First-principles data

- W2MoSiGe5(001) slab (C2), 20.2 Å film: revTPSS work function Φ 4.39 eV
- HfSiC2 (R3m), P substituting for C (next to 3 Hf and 1 Si), under +2.25% of biaxial strain in the (0001) plane (on the ordered crystal's own axes), 7.14% P: PBE calculated largest spacing between adjacent energy levels near the Fermi level 0.774 eV, calculated E_LUMO − E_HOMO 0.000 eV
- Al2NP(11-20) slab (P3m1), 8.6 Å film: HSE06 calculated lowest direct bandgap 1.983 eV
- MgPbO2 (P4mm), neutral Pb vacancy (VPb) (site 1 of 3), 24-atom cell: rev-vdW-DF2 average displacement of first-nearest-neighbor atoms away from the defect site 0.577 angstrom, largest displacement of a host atom 0.906 angstrom
- WSeS (C2/m), nanosheet, 4 layers: SevenNet-0+D3(BJ) (machine-learned potential) cleavage energy 0.52 J m⁻²
- SnHf2O6 (C222): PBEsol calculated band gap 3.67 eV
- ordered Si0.5Ge0.375Sn0.125 (P3m1), substitutional P impurity at the Ge site (PGe) (site 1 of 3), 1 in 12: PBEsol electronic density of states near the Fermi level (within about 0.4 eV) 0.181 states/eV per atom
- Y3ScO6 (R3), substitutional Hf impurity at the Y site (HfY) (site 2 of 3), 1 in 9: PW91 (remark: doubtful) M_tot per cell 1 μ_B, largest on-site spin moment 0.294 μ_B